We ran GGA-PBEsol on SnSi$_{5}$ (Fmm2) and found that its calculated E$_{LUMO}$ − E$_{HOMO}$ is 0.037 eV.
When Ge$_{2}$BiSbTe$_{5}$ (Cm) is calculated with GGA-PBEsol, the min. optical phonon freq. at Γ (imag. as negative) is -42.65 cm⁻¹.
When NiCoGeSi (Pmc2$_{1}$) is calculated with MACE-MPA-0 (machine-learned potential), the min. optical phonon freq. at Γ (imag. as negative) is 130.5 cm⁻¹.
We ran WC on the (100) ε-dititanium nitride surface (12.4 Å slab) and found that its DOS near E$_{F}$ (about ±0.2 eV) is 0.897 states/eV per atom.